Computed values

r²SCAN-L predicts that Hf3SSe3Te2 (space group P3m1) (remark: doubtful: it includes the strain energy of another functional's geometry) has an E_form of -1.34 eV atom⁻¹. WC predicts that Li3F2Cl (space group P-3m1, no. 164) has a V/N of 11.0 A^3/atom. DFT (LDA) predicts that Mg4LaAg (space group P4/mmm, no. 123) (keeping the Mg4ScAg lattice) has a N(E) within ~0.2 eV of EF of 0.570 states/eV per atom. WC gives Zr2Co (space group I4/mmm, no. 139) (keeping the Ti2Co lattice) a N(E) within ~0.2 eV of EF of 0.896 states/eV per atom and an average electron speed at the Fermi level of 3.593 10⁵ m/s.